Calculations on CuHfSn (space group P63mc) with GGA-PBEsol yield an intrinsic resistivity at 300 K of 32.6 micro-ohm cm. Calculations on LiYSn2 (space group I4/mmm) with GGA-PBEsol yield an intrinsic resistivity at 300 K of 29.9 micro-ohm cm.